With DFT-r2SCAN, we obtain for Mg₂₃Th₆ (Fm-3m) a 1D u_rms(Th) at 298 K of 0.115 angstrom and a 1D u_rms(Mg) at 298 K of 0.113 angstrom. Calculations on Al₂NiCl₈ (C2/c) with r²SCAN+U+rVV10 yield a 1D u_rms(Ni) at 298 K of 0.139 angstrom, a 1D u_rms(Al) at 298 K of 0.142 angstrom and a 1D u_rms(Cl) at 298 K of 0.160 angstrom. Calculations on MnLiAs (P4/nmm) with DFT-r2SCAN yield a 1D u_rms(Li) at 298 K of 0.130 angstrom, a 1D u_rms(Mn) at 298 K of 0.094 angstrom and a 1D u_rms(As) at 298 K of 0.089 angstrom. Calculations on W₂YLiO₈ (P2/c) with DFT-r2SCAN yield a 1D u_rms(Li) at 298 K of 0.149 angstrom, a 1D u_rms(Y) at 298 K of 0.094 angstrom, a 1D u_rms(W) at 298 K of 0.079 angstrom and a 1D u_rms(O) at 298 K of 0.103 angstrom. Calculations on Co2MnS4 (Fd-3m) with DFT-r2SCAN yield a 1D u_rms(Co) at 298 K of 0.066 angstrom, a 1D u_rms(Mn) at 298 K of 0.081 angstrom and a 1D u_rms(S) at 298 K of 0.074 angstrom. Calculations on Ba₃Sb₂P (P-62m) with r²SCAN+rVV10 yield a 1D u_rms(Ba) at 298 K of 0.113 angstrom, a 1D u_rms(Sb) at 298 K of 0.117 angstrom and a 1D u_rms(P) at 298 K of 0.117 angstrom. Calculations on Al₉Co₂Sr (P6/mmm) with DFT-r2SCAN yield a 1D u_rms(Sr) at 298 K of 0.120 angstrom, a 1D u_rms(Co) at 298 K of 0.062 angstrom and a 1D u_rms(Al) at 298 K of 0.082 angstrom. With r²SCAN+U, we obtain for FeZn₂SbO₆ (R3) a 1D u_rms(Zn) at 298 K of 0.082 angstrom, a 1D u_rms(Fe) at 298 K of 0.065 angstrom, a 1D u_rms(Sb) at 298 K of 0.054 angstrom and a 1D u_rms(O) at 298 K of 0.075 angstrom. Calculations on RhMnCa₂O₆ (P2₁/m) with r²SCAN+U yield a 1D u_rms(Ca) at 298 K of 0.078 angstrom, a 1D u_rms(Mn) at 298 K of 0.056 angstrom, a 1D u_rms(Rh) at 298 K of 0.052 angstrom and a 1D u_rms(O) at 298 K of 0.079 angstrom. Calculations on NiCaP₂O₇ (P-1) with r²SCAN+U yield a 1D u_rms(Ca) at 298 K of 0.103 angstrom, a 1D u_rms(Ni) at 298 K of 0.075 angstrom, a 1D u_rms(P) at 298 K of 0.067 angstrom and a 1D u_rms(O) at 298 K of 0.090 angstrom. With DFT-r2SCAN, we obtain for CuNaK₂F₆ elpasolite a 1D u_rms(K) at 298 K of 0.130 angstrom, a 1D u_rms(Na) at 298 K of 0.095 angstrom, a 1D u_rms(Cu) at 298 K of 0.079 angstrom and a 1D u_rms(F) at 298 K of 0.149 angstrom. Calculations on K2CrCl5·H2O (Pnma) with r²SCAN+U yield a 1D u_rms(K) at 298 K of 0.186 angstrom, a 1D u_rms(Cr) at 298 K of 0.126 angstrom, a 1D u_rms(O) at 298 K of 0.157 angstrom, a 1D u_rms(H) at 298 K of 0.204 angstrom and a 1D u_rms(Cl) at 298 K of 0.167 angstrom. With DFT-r2SCAN, we obtain for UScS₃ (Cmcm) a 1D u_rms(Sc) at 298 K of 0.081 angstrom, a 1D u_rms(U) at 298 K of 0.082 angstrom and a 1D u_rms(S) at 298 K of 0.083 angstrom. Calculations on SnY₄Te₄ (C2/m) with r²SCAN+rVV10 yield a 1D u_rms(Y) at 298 K of 0.094 angstrom, a 1D u_rms(Sn) at 298 K of 0.084 angstrom and a 1D u_rms(Te) at 298 K of 0.097 angstrom. With r²SCAN+U, we obtain for ordered Sr₁.₅Ca₀.₅MnO₄ (P4mm) a 1D u_rms(Sr) at 298 K of 0.067 angstrom, a 1D u_rms(Ca) at 298 K of 0.090 angstrom, a 1D u_rms(Mn) at 298 K of 0.052 angstrom and a 1D u_rms(O) at 298 K of 0.086 angstrom. Calculations on Ni5Si (Cmmm) with DFT-r2SCAN yield a 1D u_rms(Ni) at 298 K of 0.067 angstrom and a 1D u_rms(Si) at 298 K of 0.071 angstrom.